First-principles data

1. orthorhombic ordered Sn0.5Ge0.5O2 (Cmmm, No. 65), point defect V_O× (next to 2 Ge and 1 Sn), relative to the pure elements, supercell of 24 atoms: MACE-MPA-0 (machine-learned potential) defect formation enthalpy ΔH_f 3.7 eV
2. orthorhombic ordered Ta0.25Nb0.75O2 (Cmmm, No. 65): DFT (PBEsol) length of lattice vector a 6.948 Å, b-axis lattice constant 6.961 Å, c-axis lattice parameter 5.786 Å
3. Bi2InSbTe6, freestanding sheet: DFT (PBE) (remark: doubtful) electron affinity χ 4.9 eV
4. SiSn (Cm), neutral Sn vacancy (site 2 of 5), 30-atom cell: DFT (PBEsol) average outward displacement of the defect's nearest neighbors -0.797 Å, displacement d_max of the most displaced host atom 2.505 Å
5. hexagonal tungsten mononitride (P6_3mc, No. 186), point defect O_N, 1-in-18 replacement: DFT (PBEsol) length of lattice vector a 2.877 Å, c-axis lattice parameter 6.436 Å, average nearest-neighbor distance at the 4-coordinate dopant site 2.102 Å, change in average atomic volume -0.094 %
6. rhombohedral aluminum monophosphide (R-3m, No. 166), (0001) surface plane, film 13.2 angstroms in thickness: revTPSS WF 4.6 eV
7. trigonal TiPtSe2Te2 (P3m1, No. 156), freestanding sheet, 1 ML: r2SCAN+SOC DOS within ~0.2 eV of E_F 0.342 states/eV per atom
8. rhombohedral CdZnSnGeO6 (R3, No. 146): DFT (PBE) ρ 6.405 g/cc, mean distance to the closest neighbouring atom 1.985 Å, length of lattice vector a 5.323 Å, c-axis lattice parameter 14.74 Å, average distance from Sn to its 6 nearest neighbors 2.098 Å, average distance from Ge to its 6 nearest neighbors 1.957 Å